## Ta3W2Ni (P4/mmm)
DFT-HSE06 results
E_f: -0.06 eV per atom

## Cd2Hg2ZnSe5 (R3m), +2.4% biaxial strain in the (10-10) plane
DFT-HSE06 results
calculated band-gap energy: 0.44 eV

## LaY₂Cd₃ (P3̄m1)
DFT-r2SCAN results
mass density: 6.548 g/cc
mean nearest-neighbour (NN) spacing: 3.225 Å
cell parameter a: 5.389 Å
c: 6.595 Å
average bond length from La to its 8 closest atoms: 3.299 Å
average bond length from Y to its 8 closest atoms: 3.300 Å

## Pt₈Ag (I4/mmm), lattice parameters set to Pt₈Cu values
DFT-r2SCAN results
density of states within about 0.2 eV of the Fermi energy: 1.262 states/eV per atom

## TaMoAuPt (Pmmm)
DFT-r2SCAN results
density of states within about 0.2 eV of the Fermi energy: 0.847 states/eV per atom
average v_F: 3.628 10⁵ m/s

## ordered PtI₀.₅Br₁.₅ (P1)
DFT-PBEsol results
polycrystalline transverse sound velocity: 0.958 km s⁻¹
θ_D from elastic constants: 103.3 K

## La₂AgCd₃ (P6̄m2), lattice parameters set to La₂AgIn₃ values
DFT-HSE06 results
density of states within about 0.2 eV of the Fermi energy: 0.947 states/eV per atom

## BaPdP (P63/mmc)
DFT-PBEsol results
volume per atom: 23.5 A^3/atom

## GaSc₂Al₃N₆ (P3m1)
DFT-PBEsol results
K_0: 236 GPa

## ZrSn₂S₃Se₃ (P3m1), -0.5% (0001) biaxial strain
r2SCAN+D3(BJ) results
min. optical phonon freq. at Γ (imag. as negative): 19.46 cm-1

## Si₃P₄ (P6₃/m)
BEEF-vdW results
volume per atom: 21.7 A^3/atom

## ordered Ba₀.₂₅Sr₀.₅Ca₀.₂₅O (Cmmm), (001) in-plane biaxial strain of -2.4%, no out-of-plane cell relaxation
PET-OMat-S (machine-learned potential) results
strain-induced change in total energy: 13.72 meV per atom
mean in-plane normal stress in the tension-positive convention: -5.381 GPa